First-principles data

At the HSE (33% exact exchange) defect energies in mass action level, CuI-based alloy (CuBr fraction: 40%, dopant: Li, doping level: 10^18.5/cm³, growth temp.: 200 °C, anion share: 0.8) (remark: an upper limit) shows a log10 of the number of compensating elementary charges per cm³ of 12.

At the PBE level, Pt3Ga/Re(0001) (ε = +0.5%, T = 400 °C) shows a d-band centroid of -2.71 eV, an energy change of the most favourable swap with the second atomic layer of 1.09 eV, a ΔE for CO adsorption of -1.27 eV, a ν(M–CO) of atop CO of 439 cm-1 and a ν(C–O) of atop CO of 2053 cm-1.

At the r2SCAN+rVV10 level, a fluorite-type LaH2(331) slab shows a surface formation energy of 1.01 J/m2.

According to HSE06, Tl2SnCl4F2 (space group C2/m) has a calculated electronic band gap of 3.98 eV.

According to GGA-PBE, CeThN2 (space group R-3m) has a ΔEf of -1.51 eV atom⁻¹.

At the r²SCAN level, BaCa3Hf2O7(O2) (space group Pmc2_1) shows a mean atomic volume of 14.2 Å³/atom.

At the r2SCAN level, germanium (dopant: gallium, concentration: 10^20.1 atoms/cm³, growth temperature: 575 °C) shows a log₁₀(p/cm⁻³) of 20.10, an acceptor binding energy of 0.00847 eV, a log₁₀(solubility/cm⁻³) of 20.73 and a supersaturation in energy terms of -0.425 eV.

According to r²SCAN, TiNbNiSi2 (space group Cm) has a mean atomic volume of 14.4 Å³/atom.

At the r2SCAN, for its lowest face level, NaYS2 (space group R-3m) shows a surface energy of 0.52 J/m2 and an ionization potential of the surface of 5.40 eV.

At the r²SCAN level, MnNiP (space group Pnma) shows a largest atom-resolved magnetic moment of 3.44 μB, a magnetic polarization J of 0.00 T, an unsigned degree of spin polarisation at EF of 0.0 % and a lowest energy among non-FM spin configurations, referenced to FM of -63 meV per magnetic atom.

According to HSE06, Pb3I4Br2 (space group R-3m) has a calculated electronic band gap of 2.91 eV.

At the r²SCAN level, the (11-21) surface of Be2ThN2 (space group P-3m1) shows a surface formation energy of 1.49 J/m2.

According to LDA, the Si(111) surface with 2/3 ML CH3 and 1/3 ML Cl at a strain of −3% (remark: counted from the hydrogen-terminated face) has a surface stress increment of 0.131 N/m.

According to GGA-PBEsol, TiN on 2.75 nm HfO2 and 0.4 nm SiO2, cap plane with 1 Sc, oxygen plane with 3 vacant, contact plane with 4 vacant, second plane with 1 C has a work of separation per unit area of 8.62 J/m2.

According to PET-MAD corrected by r2SCAN+rVV10, by classical dynamics, Cs2Ag2IBr3 (space group P-4m2) (element: Ag, temperature: 600, vacancies: 0) has a log Dtr (or upper bound) for Ag in the ideal lattice at T = 600 K of -4.79 log₁₀ of cm²/s, a log₁₀ Ag-ion conductivity (or upper bound) of the defect-free crystal at 600 K from MD with a DFT-corrected potential of -0.29 S/cm and an activation energy for Ag diffusion in the perfect crystal from MD with a DFT-corrected potential of 0.12 eV.

At the r²SCAN level, a Sr2Pd2Al(111) slab (space group Fdd2) (another termination) shows a surface formation energy of 0.84 J/m2.